First-principles data

TASK on r2SCAN geometries predicts that Al-substituted SiGe (F-43m, 1.56% Al occupancy on the Si site, 3.7×10²⁰ cm⁻³) (chemically ordered alloy, periodic neutral impurities, r2SCAN lattice of the undoped host, spin-orbit coupling neglected) (remark: not checked against measurements) has a dopant scattering strength for holes 0.26 eV from the band edge at scattering vector 0.49 Å⁻¹, as rms matrix element times cell volume of 47 eV Å³.